With hybrid DFT (HSE06), we obtain for Al5GaPAs2Sb3 in Cm a computed minimum direct band gap of 1.366 eV.

Calculations on Ca₂CdPSb in Cmc2₁, #36 (+1% uniaxial strain along [100]) with PBEsol0 yield a computed minimum direct band gap of 1.939 eV.

Calculations on wurtzite aluminium nitride (+4.5% shear strain between [1-100] and [11-20]) with hybrid DFT (HSE06) yield a computed minimum direct band gap of 5.602 eV, a strain energy Es of 8.728 meV/atom and a shearing stress (τ) of 5.981 GPa. Experiment gives unstrained AlN (wurtzite, P63mc) a band gap of 6.0 eV (300 K).

With evGW0@r2SCAN, we obtain for lanthanum silver oxide (La₃AgO₆) in P2/m, #10 (on the lattice of La3CuO6) a computed minimum direct band gap of 3.170 eV.

With hybrid DFT (HSE06), we obtain for post-perovskite aluminum(III) oxide a computed minimum direct band gap of 6.512 eV. Measurements on Al2O3 (sapphire, R-3c) find a band gap of 9.0 eV (300 K).

Calculations on CS₂ (carbon bisulfide) in Cmce, #64 (+3% biaxial strain in the (010) plane) with HSE06+D3 yield a computed minimum direct band gap of 4.380 eV, a strain energy Es of 0.482 meV/atom and a mean in-plane stress σ∥ (positive = tensile) of 0.123 GPa.

Calculations on C₄CoLiO₄ in P-43m, #215 (at 2 GPa) with BLYP yield a computed minimum direct band gap of 4.112 eV.

Calculations on AsBCaO₅ in P3₁21, #152 (on the lattice of CaBPO5) with r2SCAN0 yield a computed minimum direct band gap of 6.528 eV.